Calculated properties

Within LAK on r2SCAN geometries, BAs (F-43m) with Zn replacing 1.56% of the B atoms (5.7×10²⁰ cm⁻³) (periodically doped with neutral impurities, r2SCAN cell parameters from before doping, excluding SOC) (remark: the same calculation in HSE06 missed its lab check) is found to have a rigid-band optical mass of the undoped host at the same hole density of 0.338 m₀ and a bare plasma energy for the same number of holes in the rigid bands of the undoped host of 1.53 eV.

An ordered monolayer of the carboxylic acid C13H23F3O2 (R-COOH → RCOO* + ½ H2, R = 12,12,12-trifluorododecyl) on bare Ag(111) (3.97 molecules per nm², 2 per cell) was studied in BEEF-vdW on rev-vdW-DF2 geometries (remark: not checked against measurements), where its reaction energy per molecule relative to the uncoated surface and gas-phase molecules (negative = favorable) equals -0.91 eV and its φ (uncoated substrate) equals 4.67 eV.

Si on As's site at the perfect screw dislocation in GaAs [F-43m] (Burgers vector 1/2⟨110⟩, line along ⟨110⟩, core structure: glide set, reconstructed with a double period, one defect per 16.0 Å of line) was studied in DFT (r2SCAN), where its Si nearest-neighbour distance at the dislocation core (q = -1) equals 2.36 Å, its Loewdin partial charge of the silicon atom at the dislocation core, for overall defect charge -1 equals 0.06 e, its separation between the most favourable binding site and the centre of the dislocation core in charge state -1 equals 0.7 Å and its excess Voronoi volume of its most stable site in the clean dislocation core, for charge state -1 equals 5.6 %.

the conversion of surface-bound Al(CH3)3 and MoO2I2 into surface-bound Al(CH3)3I and MoO2I on Mo(111) was studied in r2SCAN+rVV10//rev-vdW-DF2 (remark: this method puts whole depositions too far uphill; a bond is so stretched that an adsorbate may be little more than its pieces; a pose with a barely broken bond is lower), where its reaction energy with each species adsorbed separately equals 2.22 eV.

Na migration by the vacancy mechanism in NiSi2 [Fm-3m] (on Si's site, paired with a vacancy of Si) was studied in optB86b-vdW on r2SCAN geometries (remark: the same calculation in r2SCAN missed its lab check), where its extrinsic diffusion activation energy (fixed vacancy concentration) equals 1.24 eV.

Within r2SCAN-D4/SMD//B3LYP-D4, the reaction SiF3(NHBH2) + H3PO4 → BH2(NH2) + SiF3(OP(O)(OH)2) in water (undissociated molecules at 1 mol/L in pure water, no explicit solvent) (remark: checked against only a few measurements) is found to have a reaction Gibbs energy ΔrG at 25 °C of -34.2 kJ/mol.

Within ωB97M-V/SMD//B3LYP-D4, the aqueous cleavage of the Mo-O bond of MoO2(OH)-OMoO2OH (a cluster model of MoO3) by water (6 further explicit waters, in pure water, hydrolysis) (remark: this method missed its lab check; the metal has fewer neighbors than in many solids, so may react far more easily than its film; the metal may hold too few waters; ωB97M-V's barriers on metals are below measured ones; forms with a further bridge, which can be much lower, were left out) is found to have a gas-phase electronic contribution to the activation free energy at 25 °C of 22.4 kJ/mol, a ΔΔG‡_solv (continuum model, 25 °C) of 23.3 kJ/mol, a contribution of the zero-point energy change to the free energy of activation at 25 °C of -2.3 kJ/mol, a ΔH_therm contribution to ΔG‡(25 °C) of -3.5 kJ/mol and an entropy term (-TΔS) of the free energy barrier at 25 °C of 9.0 kJ/mol.

the Co(CH2CHCH2)(CO)3 + H → Co(CO)3 + CH3CHCH2 reaction with all species adsorbed on Co(0001) was studied in rev-vdW-DF2 (remark: this method missed its lab check; a ligand is bound by another atom than usual), where its E_act vs. separately adsorbed reactants equals 1.13 eV.

An Al atom (bonded to 1 H at 1.70 Å and 4 As at 2.44 to 2.76 Å; bonded to the added H; 3.9 Å into the Al0.25Ga0.75As from the interface) at interstitial H (charge -1; 4.8 Å into the Al0.25Ga0.75As from the interface) in a stack of Al0.25Ga0.75As coherently grown on (001)-oriented GaAs was studied in HSE06 ΔSCF (remark: atoms' shifts narrowly missed their lab check; one small model of the interface; the alloy is an ordered stand-in; the frozen core made Al's shifts 12% off in test molecules), where its Al 2p binding energy shift referenced to the average in the interior of defect-free Al0.25Ga0.75As equals -0.74 eV.

the reaction H2O2* → 2 OH* on Rh(111) precovered with 1.9 (MeCp) per nm² (1.57 nm² cell) was studied in rev-vdW-DF2 (remark: this method missed its lab check on clean surfaces' barriers; any barrier to entering the layer is left out), where its energy of the activated complex relative to the reactant in the gas phase equals -0.67 eV.

heavily doped SiGe (F-43m) with 1.56% substitution of Ge by V ([V] = 3.7×10²⁰ cm⁻³) (ordered alloy, periodic array of neutral dopants, at the undoped r2SCAN lattice, no spin-orbit coupling) was studied in LAK on r2SCAN geometries (remark: not checked against measurements), where its Fermi-surface band velocity as a fraction of the undoped band's, corrected for folding by the dopant superlattice equals 0.80, its spectral weight retained by the unfolded band at EF equals 82 %, its projection of the band onto V atoms at the Fermi surface equals 12 % and its fraction of the band on the replaced host atom prior to doping, at the Fermi surface equals 0.9 %.

Within DD-PBE0 on HSE06 geometries, Al on Zr's site next to W on Hf's site in HfZrO4 [Pc] (polar orthorhombic phase, Hf and Zr in alternate (001) planes, charge -2, spin 3/2, about C1 symmetry, nucleus: Zr with 7 O at 2.02 to 2.41 Å, 3.06 Å from the atom with the most spin) is found to have a local spin population from Voronoi analysis of 0.076 electrons.

C on As's site next to interstitial H in zinc-blende AlAs [F-43m] (charge 0, C3v symmetry, local vibrational mode: the 3rd highest of 9, a bend or wag of H across its bond to C, 2-fold degenerate) was studied in DFT (r2SCAN), where its ν_harm equals 563 1/cm, its harmonic wavenumber for a supercell of 64 lattice sites with single-k-point sampling equals 564 1/cm, its harmonic frequency with the defect's H replaced by D equals 448 1/cm and its harmonic frequency with ¹³C substituted for ¹²C at the defect C atom equals 558 1/cm.

Within PBEsol on r2SCAN geometries, vacancy-assisted Au migration in Ru2Al3 [I4/mmm] (starting from Au on Al's site and a vacancy of Al, whose lowest pair has Au moved to Ru's site) (remark: not checked against measurements; the host rearranges differently round the pair and the lone vacancy) is found to have a solute–vacancy binding energy (positive = attractive) of 0.41 eV.

Within PBEsol ΔSCF on r2SCAN geometries, a Hf atom (bonded to 5 O at 2.03 to 2.27 Å and 1 N at 2.05 Å; bonded to the added N; 3.0 Å into the monoclinic HfO2(010) from the electrode's outer plane) at N on O's site (1.5 Å into the monoclinic HfO2(010) from the electrode's outer plane) in a stack of monoclinic HfO2(010) sandwiched between TiN(001) electrodes with an excess of 7.5 O atoms/nm² (remark: atoms' shifts narrowly missed their lab check; one small model of the interface; includes a wider rearrangement of the stack; the frozen core made Hf's shifts 21% too large in test molecules) is found to have a Hf 4f chemical shift relative to the same atom in the absence of the defect of -0.18 eV, an initial-state part of the defect-induced Hf 4f BE shift (same atom, with vs. without the defect) of -0.01 eV and a final-state contribution to the Hf 4f core-level shift relative to the same atom without the defect of -0.17 eV.

Within PBEsol on HSE06 geometries, Sc on Al's site next to Ti on Al's site in wurtzite AlN [P63mc] (charge -1, spin 1, about Cs symmetry, nucleus: Sc with 4 N at 2.05 to 2.09 Å, part of the defect, 2.85 Å from the atom with the most spin) is found to have a local spin population from Voronoi analysis of 0.252 electrons.

cubic SrTiO3 (Pm-3m) with Nb on 3.7% of the Ti sites (6.2×10²⁰ cm⁻³) (periodic array of neutral dopants, at the undoped r2SCAN lattice, no spin-orbit coupling) was studied in LAK on r2SCAN geometries (remark: not checked against measurements; forms that distort the whole host were lower), where its Fermi-surface band velocity as a fraction of the undoped band's, corrected for folding by the dopant superlattice equals 1.02, its spectral weight retained by the unfolded band at EF equals 94 %, its projection of the band onto Nb atoms at the Fermi surface equals 4.2 % and its fraction of the band on the replaced host atom prior to doping, at the Fermi surface equals 3.6 %.

beryllium selenide (BeSe) [F-43m] (in tension along [111], other stresses relaxed) was studied in DFT (r2SCAN), where its true stress at 13.8% tensile strain equals 12.5 GPa and its true stress at 15% tensile strain equals 12.1 GPa.

Within DD-PBE0 on HSE06 geometries, the (Na_i–N_O) defect complex in alpha-quartz silica (charge +1, spin 1/2, about C1 symmetry, nucleus: Si with 3 O at 1.60 to 1.61 Å and 1 N at 1.73 Å, 1.73 Å from the atom with the most spin) (remark: the isotropic part lacks core polarization) is found to have an isotropic hyperfine constant a(²⁹Si) of 38.4 MHz and a b(²⁹Si) (A∥ = a + 2b) of -0.72 MHz.

Within DFT (r2SCAN), the (V_Si–Sn_Ge) defect complex in zinc-blende Si0.5Ge0.5 [F-43m] (an ordered alloy, in its lowest form at each charge) (remark: not checked against measurements) is found to have a (-/2-) level relative to the valence band maximum of 0.50 eV, a pressure coefficient of the (-1/-2) transition level relative to the valence band maximum of -2 meV/GPa and a pressure coefficient of EC − ε(-1/-2) of -15 meV/GPa.

Within ωB97M-V/SMD//B3LYP-D4, the second intermediate in the aqueous cleavage of the Si-O bond of Si(OH)2F-OSiH3 (a cluster model of SiO2) by HF (4 further explicit waters, etchant at 1 mol/L, associative path; at this point: adduct) is found to have a WBI of the Si–O bond to the leaving group of 0.37, a partial charge on the central Si from IAO population analysis of 1.98 e and an IAO partial charge of the leaving oxygen atom of -0.85 e.

Within rev-vdW-DF2, the decomposition of CH2CCHCCH* to CH2CCHCC* and H* on the Sc/Si-terminated (010) surface of ScSi indexed with c < a < b (remark: this method missed its lab check) is found to have a transition-state energy relative to the adsorbed reactant of 1.52 eV and an energy of the activated complex relative to the reactant in the gas phase of -2.11 eV.

Si/Ti co-substituted Pca2₁ ZrO2 (Si on 3.12% of cation sites, Ti on 3.12% of cation sites) (stress-free, one quasi-random Zr30SiTiO64 cell) was studied in hybrid DFT (HSE06) (remark: not checked against measurements; the polar phase is strongly distorted), where its cell parameter a equals 5.289 Å, its b-axis lattice parameter equals 5.054 Å and its lattice parameter c equals 5.069 Å.

Within hybrid DFT (HSE06), the (V_Ga–Mn_Ga) defect complex in wurtzite gallium nitride [P6_3mc] (charge +1, spin 2, about C1 symmetry, nucleus: N with 3 Ga at 1.93 Å, 3.89 Å from the atom with the most spin) (remark: a state with opposed spins is lower; the ground state is unsure) is found to have a ¹⁴N isotropic hyperfine coupling constant of 9.27 MHz, a ¹⁴N anisotropic hyperfine constant b (A∥ = a + 2b) of 9.46 MHz, a ¹⁴N NQCC of 4.14 MHz, a ηQ of 0.05, a local spin population from Voronoi analysis of 0.836 electrons and a s-projected spin magnetization within the atom's PAW sphere of 0.024 electrons.